Computed values

compound  space group  system  functional  remark  result  lab value
WC-type NbN  P-6m2  +0.75% biaxial strain in the (0001) plane  PBEsol  -  density of states N(E) averaged over approximately EF ± 0.2 eV 0.124 states/eV per atom; ΔE vs. the undeformed cell 2.665 meV/atom; mean in-plane normal stress in the tension-positive convention 5.602 GPa  -
AgC6  P6/mmm  on the lattice of CuC6  GFN1-xTB (tight binding)  -  density of states N(E) averaged over approximately EF ± 0.2 eV 0.331 states/eV per atom  -
Nb2MoZr2N5  R3m  -  WC  doubtful  density of states N(E) averaged over approximately EF ± 0.2 eV 0.477 states/eV per atom  -
FePt  P4/mmm  -  PBEsol  -  density of states N(E) averaged over approximately EF ± 0.2 eV 1.059 states/eV per atom; DOS spin polarization near EF -2.22 %; maximum local spin moment 2.659 μB  FePt (chemically ordered): ordered moment = 2.8 μB (for Fe, neutron diffraction)